First-principles data

Compound & Symmetry & Method & DOS near E$_F$ (about ±0.2 eV) [states/eV per atom] \\
\hline
LaPdCuSn2 & P21/m & PBEsol & 0.466 \\